Calculated properties

orthorhombic YSc₂In₂N₅ (Immm), ε_biax = +0.8% in the (001) plane | MACE-MPA-0+D3(BJ) (machine-learned potential) | strain energy 2.032 meV/atom | average in-plane stress (tensile positive) 3.237 GPa
monoclinic CoPdNi₂ (C2/m), +2% [100] uniaxial strain | PET-OMat-S (machine-learned potential) | strain energy 3.621 meV/atom | σ (uniaxial, tension positive) 4.761 GPa